[GGA-PBE] lanthanum hafnium zirconium oxide La4Hf2ZrO12 [R-3]: direction-averaged hole mass mh (harmonic mean) = 1.121 m_e
[GGA-PBEsol] Cs2Y2Hg2Se3S3 [Cm]: direction-averaged hole mass mh (harmonic mean) = 0.464 m_e, ΔH_mix relative to CsYHgSe3 (Cmcm) and CsYHgS3 (Cmcm) = 5.906 meV atom⁻¹
[GGA-PBEsol] SnSiO4 [I41md]: direction-averaged hole mass mh (harmonic mean) = 1.372 m_e, Voigt–Reuss–Hill shear modulus = 94.86 GPa, Hill-averaged Young's modulus = 248.2 GPa, elastic stiffness constant C11 = 411.6 GPa, elastic stiffness constant C12 = 11.53 GPa, elastic stiffness constant C13 = 156.3 GPa
[GGA-PBEsol] scandium indium aluminum oxide ScInAl2O6 [R3]: direction-averaged hole mass mh (harmonic mean) = 1.633 m_e, Voigt–Reuss–Hill shear modulus = 97.06 GPa, Hill-averaged Young's modulus = 251.3 GPa, elastic stiffness constant C11 = 357.5 GPa, elastic stiffness constant C12 = 159.2 GPa, elastic stiffness constant C13 = 120.0 GPa
[vdW-DF-cx] GeSb2SeTe3 [R3m]: direction-averaged hole mass mh (harmonic mean) = 0.264 m_e
[rev-vdW-DF2] hafnium zirconium selenide HfZr3Se8 [P-3m1], freestanding sheet, thickness 1 layer: direction-averaged hole mass mh (harmonic mean) = 0.171 m_e
[GGA-PBE] BaSrSnTiO6 [Pmm2] (remark: doubtful): direction-averaged hole mass mh (harmonic mean) = 1.134 m_e
[PBE+D3(BJ)] ZrAsBr [P3m1], freestanding sheet, 2-layer-thick film (remark: doubtful): direction-averaged hole mass mh (harmonic mean) = 0.883 m_e
[optB88-vdW] SiGe3C2O4 [C2] (remark: doubtful): direction-averaged hole mass mh (harmonic mean) = 0.786 m_e
[PBE+D3(BJ)] CuI [P3m1]: direction-averaged hole mass mh (harmonic mean) = 0.624 m_e; vs experiment: CuI (γ, F-43m): hole mass 1.4 m_e
[PBE+D3(BJ)] tungsten molybdenum sulfide WMo3S8 [Pm]: direction-averaged hole mass mh (harmonic mean) = 0.673 m_e
[GGA-PBEsol] Sc3InGa4N8 [P1] (remark: doubtful): direction-averaged hole mass mh (harmonic mean) = 1.862 m_e